| Formula | Space group | Case | Theory | Remark | Result |
|---|---|---|---|---|---|
| Cd2Hg8S5Se5 | P1 | Te-for-Se substitution (site 2 of 5), substitution level 1/10 | rMS-RPBEl | - | calculated HOMO-LUMO gap 0.000 eV |
| Rb2KNaPb4Sb4 | Cm | - | BEEF-vdW | doubtful: it includes the strain energy of another functional's geometry | energy of mixing ΔE_mix (reference states: RbKPb2Sb2 and RbNaPb2Sb2, both in space group P3m1) 5.563 meV per atom |